| Compound | Space group | Method | Result |
|---|---|---|---|
| LaRh2In2 | #129 | r2SCAN meta-GGA | intensity reflection coefficient at 450 nm 56 %; intensity reflection coefficient at 550 nm 58 %; intensity reflection coefficient at 633 nm 57 %; intensity reflection coefficient at 650 nm 56 % |
| K7O2Cl3 | I4/mmm | r²SCAN+rVV10 | Vzz(O) 0.72 ×10²¹ V/m²; quadrupole asymmetry parameter for oxygen 0.00; O quadrupolar coupling magnitude 0.449 MHz; highest ν_NQR(O) 0.135 MHz |
| RbTl2PuCl6 | #14 | r²SCAN+U | per-atom electron population of the occupied Pu(5f) states 5.2; occupied Pu 5f band center relative to the valence band maximum -0.55 eV; per-atom electron population of the occupied Cl(3p) states 5.5; occupied Cl 3p band center relative to the valence band maximum -2.67 eV |
| Li4Mn3Cr(PO4)4 | #6 | r²SCAN+U | volume magnetization μ0M 0.039 T |
| AgScO2 | #194 | r2SCAN meta-GGA | Vzz(O) 5.55 ×10²¹ V/m²; quadrupole asymmetry parameter for oxygen 0.00; O quadrupolar coupling magnitude 3.43 MHz; highest ν_NQR(O) 1.03 MHz |
| Mn2Ga2Si | #164 | r2SCAN meta-GGA | imaginary part of the interband dielectric function at 3 eV 12; imaginary part of the interband dielectric function at 5 eV 12 |
| Hf2Ru5GaB2 | #127 | r2SCAN meta-GGA | avg. Bader vol. (Hf) 12.1 Å³; avg. Bader vol. (Ru) 16.1 Å³; avg. Bader vol. (Ga) 12.0 Å³; avg. Bader vol. (B) 7.6 Å³ |
| La2MnPt9 | #123 | r2SCAN meta-GGA | g(EF) 0.72 per eV per atom |